Computed values

Compound; Symmetry; Case; Method; Result
PdNiGe2(1 0 0) slab; Pmn21; film thickness 7.1 Å; DFT-PBE; density of electronic states g(E) within roughly 0.4 eV on either side of the Fermi level 0.496 states/eV per atom
PdTe2; P-3m1; (10-10) surface, 17.7 Å film; rev-vdW-DF2; density of electronic states g(E) within roughly 0.2 eV on either side of the Fermi level 0.453 states/eV per atom